Computed values

DFT (r2SCAN) gives CuRh3Ni4 (I4/mmm) an electric field gradient Vzz at Ni of 2.19 ×10²¹ V/m², an EFG asymmetry parameter η at the Ni site of 0.70, a magnitude of e²qQ/h at the Ni site of 8.57 MHz, a highest zero-field quadrupole resonance frequency of the Ni nuclei of 4.62 MHz, an electric field gradient Vzz at Cu of 1.36 ×10²¹ V/m² and an EFG asymmetry parameter η at the Cu site of 0.00.

DFT (r2SCAN) predicts that CuLiCs2F6 (P-3m1) has an electric field gradient Vzz at F of 12.3 ×10²¹ V/m² and an EFG asymmetry parameter η at the F site of 0.16.